Simulation summary

formula, case, functional, remark, result
amorphous SiO₂ slab terminated with OH at an areal density of 4.1 nm⁻², "etch step (*O)2SiF2 + Cl2(g) → (*O)SiClF2 + *OCl (Cl2 breaking the Si-O back bond; once the site has reacted with 1 HF), Si site with initial bond lengths Si-F 1.57, 1.58 Å and Si-O 1.60, 1.61 Å, breaking the 1.60 Å bond, 1.45 nm² cell", transition-state theory on HSE06-D3(BJ)//r2SCAN+rVV10 with a CCSD(T) cluster correction, "r2SCAN+rVV10 missed its lab check on barriers; a higher saddle may lie on the way; a lower path may exist; a spin crossing wasn't calculated; one patch of a glass that a learned potential made; one site of one small amorphous model; the surface is metastable, as it has a lower form", log10 of the rate of passage through the TS in s⁻¹ per free site from the gas-phase reactant at 1 Torr and 25 °C -50.9; log10 of the rate of passage through the TS in s⁻¹ per free site from the gas-phase reactant at 1 Torr and 250 °C -28.1; log10 of the rate of passage through the TS in s⁻¹ per free site from the gas-phase reactant at 1 Torr and 600 °C -15.8; base-10 logarithm of the first-order rate constant in s⁻¹ for reaction of the adsorbed reactant at 25 °C -48.1; base-10 logarithm of the first-order rate constant in s⁻¹ for reaction of the adsorbed reactant at 250 °C -22.3; base-10 logarithm of the first-order rate constant in s⁻¹ for reaction of the adsorbed reactant at 600 °C -8.5
Ge(111):H (1 H per top Ge), "etch step (*Ge)SiH2Cl + H2O(g) → *GeH + SiH2Cl(OH)(g) (H2O breaking the last Si-Ge back bond), lateral cell size: 1.25 nm²", transition-state theory on HSE06-D3(BJ)//r2SCAN+rVV10 with a CCSD(T) cluster correction, r2SCAN+rVV10 missed its lab check on barriers, log10 of the rate of passage through the TS in s⁻¹ per free site from the gas-phase reactant at 1 Torr and 25 °C -18.9; log10 of the rate of passage through the TS in s⁻¹ per free site from the gas-phase reactant at 1 Torr and 250 °C -10.2; log10 of the rate of passage through the TS in s⁻¹ per free site from the gas-phase reactant at 1 Torr and 600 °C -5.4; base-10 logarithm of the first-order rate constant in s⁻¹ for reaction of the adsorbed reactant at 25 °C -11.9